4H-silicon carbide in P63mc, complex of vanadium replacing silicon and an interstitial fluorine atom, most stable geometry for each charge state
functional: DFT-HSE06
remark: not checked against measurements
lowest eigenvalue of the elastic dipole tensor in charge state -2, with the Fermi level at the VBM (positive for lattice expansion): 17.3 eV
intermediate principal value of the elastic dipole tensor (positive = expansive) for charge state -2, Fermi level at the VBM: 19.1 eV
maximum principal elastic dipole, charge -2, E_F − E_VBM = 0 (positive for expansion): 27.0 eV

α-alumina in R-3c, Y_Al–Zn_Al, most stable geometry for each charge state
functional: DD-r2SCAN
remark: the supercell may bias an open shell's anisotropy; not checked against measurements
lowest principal elastic dipole moment at charge 0 (positive sign: defect expands the lattice): 22.3 eV
intermediate eigenvalue of the elastic dipole tensor in charge state 0 (positive for lattice expansion): 32.6 eV
elastic dipole tensor, max. principal value (q = 0, > 0 for expansion): 38.1 eV

monoclinic hafnium oxide, Sn_Hf–Cu_i, most stable geometry for each charge state
functional: DFT-HSE06
remark: not checked against measurements
lowest eigenvalue of the elastic dipole tensor in charge state -1, with the Fermi level at the VBM (positive for lattice expansion): 20.2 eV
intermediate principal value of the elastic dipole tensor (positive = expansive) for charge state -1, Fermi level at the VBM: 27.1 eV
maximum principal elastic dipole, charge -1, E_F − E_VBM = 0 (positive for expansion): 28.2 eV